Calculated properties

formula; case; theory; remark; result
a-InGaZnO (In:Ga:Zn = 2:1:3); "O atom (bonded to 2 In and 2 Zn; 3.67 Å from the defect) at interstitial H (charge -1; as H on metal; nearest metals Ga at 1.6 Å, In at 1.9 Å, Zn at 2.7 Å, Zn at 3.0 Å and Ga at 3.2 Å)"; HSE06 on r2SCAN geometries; "such values missed their lab check; a learned potential made the glass; usually not the lowest form at this charge"; electric quadrupole coupling constant C_Q of the O-17 nucleus -2.40 MHz
non-crystalline In-Ga oxide of metal composition In:Ga = 1:1; "O atom (bonded to 3 Ga; 3.10 Å from the defect) at an O vacancy (charge 0; the missing O was bonded to 3 Ga; nearest metals Ga at 1.5 Å, Ga at 1.6 Å, Ga at 2.4 Å, In at 3.4 Å and Ga at 3.4 Å)"; DFT (r2SCAN); "such values missed their lab check; a learned potential made the glass"; "electric quadrupole coupling constant C_Q of the O-17 nucleus 6.08 MHz; quadrupole asymmetry parameter η 0.13"
non-crystalline In-Zn oxide of metal composition In:Zn = 1:3; O atom (bonded to 2 In and 2 Zn at 1.96 to 2.21 Å), defect-free, quenched sample 5; r2SCAN with semicore states; "such values missed their lab check; a learned potential made the glass"; electric quadrupole coupling constant C_Q of the O-17 nucleus -2.10 MHz
non-crystalline In-Zn oxide of metal composition In:Zn = 1:2; "O atom (bonded to 2 In and 2 Zn; 3.48 Å from the defect) at interstitial H (charge -1; as H on metal; nearest metals Zn at 1.7 Å, Zn at 2.0 Å, In at 2.0 Å, In at 2.8 Å and Zn at 3.3 Å)"; DFT (r2SCAN); "such values missed their lab check; a learned potential made the glass; it may ionize in a larger cell; usually not the lowest form at this charge"; "electric quadrupole coupling constant C_Q of the O-17 nucleus 2.33 MHz; quadrupole asymmetry parameter η 0.53"